First-principles data

Task: estimate the HSE06 (partly with r²SCAN force constants) + T-matrix and Boltzmann transport result for a Sb-for-Si substitution in β-Si3N4 (P63/m) (direction-averaged, q = +1, n_def = 1e20 cm⁻³, carrier-phonon scattering not included) (remark: the same calculation in r2SCAN missed its lab check on dopants that give free carriers; the defect's scattering is probably a little low; may not be converged in the phonon mesh; this method makes the pure crystal's conductivity far too high; a defect's relative effect may be much too large).
Answer: κ_L reduction at 300 K 65 %

Q: What does HSE06 (partly with r²SCAN force constants) + T-matrix and Boltzmann transport give for Pt on C's site in 3C-SiC (F-43m) (charge +2, no free-carrier scattering, 1e20 defects/cm³) (remark: the same calculation in r2SCAN missed its lab check on dopants that give free carriers; the defect's scattering is probably a little low; from a small supercell, whose images affect the defect strongly)?
A: The κ_L reduction at 300 K is 68 % and the thermal resistivity increment ΔW (300 K) is 4.0 m K/kW.

Task: estimate the r²SCAN + T-matrix and Boltzmann transport result for a H-for-P substitution in zinc-blende InP (neutral, off-site H, vacancy–interstitial-like, defect concentration 1×10²⁰ cm⁻³) (remark: this method missed its lab check).
Answer: κ_L reduction at 300 K 73 % and thermal resistivity increment ΔW (300 K) 41 m K/kW

Q: What does PBEsol (partly with r²SCAN force constants) + T-matrix and Boltzmann transport give for a W-for-B substitution in c-BN (q = +1, S = 2/2, without phonon–carrier scattering, n_def = 1×10²⁰ cm⁻³) (remark: the same calculation in r2SCAN missed its lab check on dopants that give free carriers; the defect's scattering is probably a little low; leaves out scattering by the defect's spin or reorientation; from a small supercell, whose images affect the defect strongly)?
A: The κ_L reduction at 300 K is 67 % and the thermal resistivity increment ΔW (300 K) is 2.3 m K/kW.

Q: What does HSE06 (partly with r²SCAN force constants) + T-matrix and Boltzmann transport give for a vacant Mg lattice site in cubic MgO (Fm-3m) (q = -2, defect density 1×10²⁰ cm⁻³, without phonon-carrier scattering) (remark: the same calculation in r2SCAN missed its lab check on dopants that give free carriers; the defect's scattering is probably a little low; the change in the bonds probably reaches beyond the atoms calculated; a lower structure may have been missed; this charge state may not be the stable one)?
A: The κ_L reduction at 300 K is 22 % and the thermal resistivity increment ΔW (300 K) is 5.1 m K/kW.

Q: What does PBEsol (partly with r²SCAN force constants) + T-matrix and Boltzmann transport give for a P-for-O substitution in α-Al2O3 (direction-averaged, q = -1, n_def = 1e20 cm⁻³, carrier-phonon scattering not included) (remark: the same calculation in r2SCAN missed its lab check on dopants that give free carriers; the defect's scattering is probably a little low)?
A: The κ_L reduction at 300 K is 26 % and the thermal resistivity increment ΔW (300 K) is 9.5 m K/kW.

Task: estimate the HSE06 (partly with r²SCAN force constants) + T-matrix and Boltzmann transport result for interstitial O in zinc-blende GaP (F-43m) (charge -2, no free-carrier scattering, 1e20 defects/cm³) (remark: the same calculation in r2SCAN missed its lab check on dopants that give free carriers; the defect's scattering is probably a little low).
Answer: κ_L reduction at 300 K 64 % and thermal resistivity increment ΔW (300 K) 15 m K/kW

Q: What does r²SCAN + T-matrix and Boltzmann transport give for Zn on Be's site in wurtzite BeO (P63mc) (neutral, 1e20 defects/cm³, averaged over directions) (remark: this method missed its lab check)?
A: The κ_L reduction at 300 K is 52 % and the thermal resistivity increment ΔW (300 K) is 3.0 m K/kW.

Q: What does PBEsol (partly with r²SCAN force constants) + T-matrix and Boltzmann transport give for a C-for-As substitution in B3 AlAs (q = -1, defect density 1×10²⁰ cm⁻³, without phonon-carrier scattering) (remark: the same calculation in r2SCAN missed its lab check on dopants that give free carriers; the defect's scattering is probably a little low)?
A: The κ_L reduction at 300 K is 45 % and the thermal resistivity increment ΔW (300 K) is 12 m K/kW.

Q: What does r²SCAN + T-matrix and Boltzmann transport give for W on Hf's site in monoclinic HfO2 (P21/c) (charge +2, no free-carrier scattering, 1e20 defects/cm³, averaged over directions) (remark: this method missed its lab check on dopants that give free carriers; the defect's scattering is probably a little low; the change in the bonds probably reaches beyond the atoms calculated; the host's anharmonic force constants fit less well than usual)?
A: The κ_L reduction at 300 K is 7.8 % and the thermal resistivity increment ΔW (300 K) is 6.5 m K/kW.

Q: What does PBEsol (partly with r²SCAN force constants) + T-matrix and Boltzmann transport give for a P-for-Si substitution in zinc-blende Ge0.5Si0.5 (F-43m) (ordered model, q = +1, n_def = 1×10²⁰ cm⁻³, without phonon-carrier scattering) (remark: the same calculation in r2SCAN missed its lab check on dopants that give free carriers; the real, disordered material conducts heat much less well)?
A: The κ_L reduction at 300 K is 8.5 % and the thermal resistivity increment ΔW (300 K) is 0.85 m K/kW.

Q: What does HSE06 (partly with r²SCAN force constants) + T-matrix and Boltzmann transport give for a F-for-P substitution in zinc-blende BP (q = +1, spin 1/2, with off-center relaxation of F, defects at 1×10²⁶ m⁻³, phonon-electron scattering omitted) (remark: the same calculation in r2SCAN missed its lab check on dopants that give free carriers; leaves out scattering by the defect's spin or reorientation; from a small supercell, whose images affect the defect strongly)?
A: The κ_L reduction at 300 K is 75 % and the thermal resistivity increment ΔW (300 K) is 5.5 m K/kW.

Q: What does PBEsol (partly with r²SCAN force constants) + T-matrix and Boltzmann transport give for Li at an interstitial site in diamond (C) (q = +1, defect density 1×10²⁰ cm⁻³, without phonon-carrier scattering) (remark: the same calculation in r2SCAN missed its lab check on dopants that give free carriers; from a small supercell, whose images affect the defect strongly)?
A: The κ_L reduction at 300 K is 43 % and the thermal resistivity increment ΔW (300 K) is 0.32 m K/kW.

Q: What does HSE06 (partly with r²SCAN force constants) + T-matrix and Boltzmann transport give for a Zn-for-In substitution in cubic In2O3 (In site with C2 symmetry, charge state -1, free-carrier scattering neglected, defect concentration 1 × 10²⁰ cm⁻³) (remark: the same calculation in r2SCAN missed its lab check on dopants that give free carriers; the defect's scattering is probably a little low)?
A: The κ_L reduction at 300 K is 3.7 % and the thermal resistivity increment ΔW (300 K) is 3.0 m K/kW.

Q: What does r²SCAN + T-matrix and Boltzmann transport give for a Sb-for-In substitution in zinc-blende InAs (q = +2, defect density 1×10²⁰ cm⁻³, without phonon-carrier scattering) (remark: this method missed its lab check on dopants that give free carriers; the defect's scattering is probably a little low; the host's gap nearly or wholly closes in this functional)?
A: The κ_L reduction at 300 K is 20 % and the thermal resistivity increment ΔW (300 K) is 10 m K/kW.

Task: estimate the HSE06 (partly with r²SCAN force constants) + T-matrix and Boltzmann transport result for an Al-for-Zn substitution in rhombohedral GaInZnO4 (R3m) (modeled as ordered, 1 x 10^20 defects per cm^3 of charge +1, ignoring phonon scattering by free carriers, mean over all directions) (remark: the same calculation in r2SCAN missed its lab check on dopants that give free carriers; the defect's scattering is probably a little low; the real, disordered material conducts heat much less well; probably a little high, from the phonon mesh).
Answer: κ_L reduction at 300 K 9.1 % and thermal resistivity increment ΔW (300 K) 4.0 m K/kW

Q: What does r²SCAN + T-matrix and Boltzmann transport give for B on Ga's site in β-Ga2O3 (C2/m) (tetrahedral Ga site, neutral, B relaxed off the site, 1e20 defects/cm³, averaged over directions) (remark: this method missed its lab check; probably a little high, from the phonon mesh)?
A: The κ_L reduction at 300 K is 14 % and the thermal resistivity increment ΔW (300 K) is 8.7 m K/kW.

Q: What does HSE06 (partly with r²SCAN force constants) + T-matrix and Boltzmann transport give for a Mo-for-Ga substitution in cubic GaAs (q = -1, defect density 1×10²⁰ cm⁻³, without phonon-carrier scattering) (remark: the same calculation in r2SCAN missed its lab check on dopants that give free carriers; the defect's scattering is probably a little low; the change in the bonds probably reaches beyond the atoms calculated; from a small supercell, whose images affect the defect strongly)?
A: The κ_L reduction at 300 K is 17 % and the thermal resistivity increment ΔW (300 K) is 4.5 m K/kW.

Task: estimate the HSE06 (partly with r²SCAN force constants) + T-matrix and Boltzmann transport result for a Sb-for-Zn substitution in wurtzite ZnO (direction-averaged, q = +3, n_def = 1e20 cm⁻³, carrier-phonon scattering not included) (remark: the same calculation in r2SCAN missed its lab check on dopants that give free carriers; the defect's scattering is probably a little low; the change in the bonds probably reaches beyond the atoms calculated).
Answer: κ_L reduction at 300 K 49 % and thermal resistivity increment ΔW (300 K) 18 m K/kW

Task: estimate the HSE06 (partly with r²SCAN force constants) + T-matrix and Boltzmann transport result for interstitial Cl in diamond cubic Si (Fd-3m) (charge +1, no free-carrier scattering, 1e20 defects/cm³) (remark: the same calculation in r2SCAN missed its lab check on dopants that give free carriers; from a small supercell, whose images affect the defect strongly; rough, as an atom is too loosely held to be harmonic).
Answer: κ_L reduction at 300 K 42 % and thermal resistivity increment ΔW (300 K) 4.1 m K/kW

Q: What does PBEsol (partly with r²SCAN force constants) + T-matrix and Boltzmann transport give for F at an interstitial site in diamond-cubic Ge (q = -1, defect density 1×10²⁰ cm⁻³, without phonon-carrier scattering) (remark: the same calculation in r2SCAN missed its lab check on dopants that give free carriers; the host's gap nearly or wholly closes in this functional)?
A: The κ_L reduction at 300 K is 18 % and the thermal resistivity increment ΔW (300 K) is 4.4 m K/kW.

Task: estimate the r²SCAN + T-matrix and Boltzmann transport result for a Ge-for-P substitution in zinc-blende AlP (F-43m) (q = -1, defect density 1×10²⁰ cm⁻³, without phonon-carrier scattering) (remark: this method missed its lab check on dopants that give free carriers; the defect's scattering is probably a little low).
Answer: κ_L reduction at 300 K 45 % and thermal resistivity increment ΔW (300 K) 7.8 m K/kW